Simulation summary

[HfCl2(OH)3(H2O)]⁻(aq), oct., spin mult. 1 by ωB97M-V/SMD//B3LYP-D4 with no outer waters → Hf IAO atomic charge 1.51 e, mean IAO partial charge on the Cl ligands -0.61 e, IAO charge per coordinated OH group (avg.) -0.49 e, aqua ligand charge (IAO) 0.17 e, most positive IAO partial charge among the hydrogen atoms 0.438 e
[Hf(C6H4O2)(OH)4]²⁻ dissolved in water, octahedral, singlet, ligand bound by 2 phenolic O; ligand, in any protonation state: catecholate by ωB97M-V/SMD//B3LYP-D4 with no outer waters → Hf IAO atomic charge 1.65 e, intrinsic atomic orbital charge on the catecholate ligand -1.34 e, IAO charge per coordinated OH group (avg.) -0.58 e, most positive IAO partial charge among the hydrogen atoms 0.379 e